DFT results

formula; symmetry; case; functional; remark; E_form [eV atom⁻¹]
LaPt4Zn; Cmmm; -; PBEsol; -; -0.81
AsGa3Sb2; Cmc21; -; MACE-MPA-0+D3(BJ) (machine-learned potential); -; -0.16
Cs4Cd3PbBr12; Im-3m; -; r²SCAN; -; -1.59
Co3ZnSi5; P3m1; -; SevenNet-0 (machine-learned potential); -; -0.37
Ga4Se2STe3; Cm; -; SevenNet-0 (machine-learned potential); doubtful: it includes the strain energy of another functional's geometry; -0.25
AsPSi2; -; 2D slab; PBE+D3(BJ); doubtful: it includes the strain energy of another functional's geometry; -0.02
ClK2Na2P; Pmn21; -; PW91; -; -0.82
aphthitalite (K3NaO8S2); -; -; MACE-MPA-0 (machine-learned potential); -; -2.02